Computed values

1. amorphous InGaZnO4 of low density (5.24 g/cm³), Ga atom (with a share of the trapped electrons; neighbours O at 1.87, 1.88 and 1.92 Å; nearest metal Ga at 2.57 Å; 1.5 Å from the defect) at an O vacancy (charge 0; the missing O was bonded to 2 Ga and 2 Zn; nearest metals Ga at 1.5 Å, Ga at 1.6 Å, Zn at 2.5 Å, Zn at 3.3 Å and Zn at 3.6 Å): DFT (r2SCAN) (remark: not checked against measurements; a learned potential made the glass; with the core hole its sign may differ) Ga 1s binding energy shift in the initial-state approximation, relative to the Ga mean in the pristine film -0.05 eV, Ga 1s binding energy shift without final-state effects, relative to the same atom in the absence of the defect -0.04 eV
2. aqueous conversion of [Ni(C6H8N3O2)(H2O)3]⁺ (octahedral, triplet, ligand bound by 1 amine N, 1 carboxyl O and 1 ring N, protonated at ring N) to [Ni(C6H8N3O2)(H2O)2]⁺ (square pyramidal, triplet, ligand bound by 1 amine N, 1 carboxyl O and 1 ring N, protonated at ring N), balanced by liquid water; ligand, in any protonation state: L-histidinate: LC-ωPBE-D3(BJ)/SMD//B3LYP-D4 with no outer waters (remark: not checked against measurements) Gibbs energy change under standard-state conditions at 25 °C 16.8 kJ/mol
3. CuAu-I ordered InGaAs2 (space group P-4m2), O dopant on an As site (O(As)), In and Ga in alternate (001) planes (the real alloy is mostly random), charge +1, atom: As with 2 Ga at 2.41 to 2.49 Å and 2 In at 2.64 to 2.66 Å, 4.6 Å from the defect: PBEsol ΔSCF on r2SCAN geometries (remark: such values missed their lab check; one k-point can split like atoms by about 0.3 eV) change in arsenic 3d binding energy from its perfect-crystal value 0.33 eV
4. amorphous WO3 surface bearing 4.1 OH groups per square nanometer, a model of the native oxide on W metal, reaction [C4H12NSi]H* + HfCl4 → [C4H12NSi]HfCl3* + HCl at a full inhibitor layer of bis(dimethylamino)dimethylsilane (bound by SiMe2(NMe2)2 + 2 H* → SiC4H13N* + C2H7N; 2.0 per nm²), 1.46 nm² cell, gas at 10 Pa: transition-state theory on rev-vdW-DF2//r2SCAN+rVV10 (remark: not checked against measurements; a product has no bond to the surface, and might desorb; from a constrained structure, not a true saddle; one patch of a glass that a learned potential made; other bonds change too; the products lie above the transition state; the reference layer relaxed to a lower form; with estimated vibrations) base-10 logarithm of the per-site net rate in s⁻¹ at 150 °C, assuming no competing reactions -2.1, base-10 logarithm of the per-site net rate in s⁻¹ at 250 °C, assuming no competing reactions -1.3, base-10 logarithm of the per-site net rate in s⁻¹ at 350 °C, assuming no competing reactions -0.8
5. gallium mononitride, Fe-vacancy pair (Fe(Ga)–V(N)), charge +1, spin 5/2, about Cs symmetry, nucleus: Ga with 4 N at 1.94 to 1.97 Å, 3.18 Å from the atom with the most spin, mean of 2 alike: DD-PBE0 on HSE06 geometries C_Q(⁶⁹Ga) 7.61 MHz, integrated spin magnetization in the atom's Voronoi volume 0.010 electrons
6. In-Ga-Zn oxide (amorphous, 2:3:1 metal atomic ratio), O atom (bonded to 1 In, 1 Ga and 1 Zn; 3.83 Å from the defect) at an O vacancy holding one H (charge -1; as H on metal; the missing O was bonded to 2 In, 1 Ga and 1 Zn; nearest metals In at 1.5 Å, In at 1.8 Å, In at 2.6 Å, In at 2.8 Å and Ga at 3.4 Å): DFT (r2SCAN) (remark: such values missed their lab check; a learned potential made the glass; metals trap two of the electrons, and in HSE06 such forms are almost never as stable as charge +1) nuclear quadrupole coupling constant C_Q of ¹⁷O -4.75 MHz, quadrupole asymmetry parameter η 0.89
7. gas-phase DI channel e⁻ + TaHCl4 → 2e⁻ + TaCl4⁺ + H: PBE0-D3(BJ)//ωB97X-D3(BJ) (remark: not checked against measurements) thermochemical reaction threshold ΔE(0 K) 9.52 eV
8. V_O near the a-La2O3/a-SiO2 interface, 1.8 Å into the amorphous La2O3 from interface 1, total charge 0, reaction: the O vacancy + H2 → 2 H on its cations: HISS (remark: one path at one site in one model; a lower spin state wasn't relaxed; not checked against measurements) forward activation energy 0.22 eV
9. noncentrosymmetric orthorhombic Pca2₁ polymorph of HfO2, (001) film at +3% biaxial strain, lowest unconstrained path found for polarization reversal in 32 formula units: DFT-LDA (remark: not checked against measurements; the path passes a structure below both polar states; its saddle is one of uniform reversal) transition-state energy for polarization switching, relative to the initial polar state 21.6 meV per formula unit
10. gaseous SiH2(tBu), name: (tert-butyl)dihydridosilicon: r2SCAN-D4//ωB97X-D3(BJ) (remark: this method's mean absolute error is over its lab check's limit) adiabatic electron affinity EA_ad 1.20 eV
11. aluminium nitride (space group P63mc), Zr replacing Al at the I_1 fault, (0001) plane,, charge +1: DFT (r2SCAN) zirconium Bader net charge at the nearest site to the fault plane 2.30 e, d_min(Zr–X) at the site nearest the fault plane, X = any neighboring atom 2.037 angstrom, Bader charge on Zr in the bulk-like region far from the fault 2.31 e, nearest-neighbor distance of Zr far from the fault 2.038 angstrom
12. substrate-free ZrO2 film with a thickness of 8 cation layers, cut parallel to the (101) plane of the polar Pca21 crystal, polar axis c, bare: PBEsol on r2SCAN+rVV10 geometries (remark: not checked against measurements; it may have no barrier to the lower form; only metastable) vacuum level offset ΔE_vac (positive polar face minus negative polar face) -1.52 eV